* substitutionally Mn-doped Σ5 (310)[001] symmetric tilt GB in fcc Cu, 1 Mn atom per 0.20 nm² of GB, loaded normal to the GB at 0 K, lateral dimensions fixed, 40-site bicrystal, minimum width 3.6 Å, GB spacing 12 Å, strain relative to the clean bicrystal length, tension positive: RPBE normal stress (at 0% strain) -0.3 GPa, normal stress (at 3% strain) 3.7 GPa, normal stress (at 6% strain) 6.9 GPa, normal stress (at 9% strain) 9.7 GPa, normal stress (at 12% strain) 12.1 GPa, normal stress (at 15% strain) 13.8 GPa